We ran PBE on CsLiCrO4 (F-43m) (-1.5% biaxial strain in the (111) plane) and found that its volume is 19.5 Å³/atom.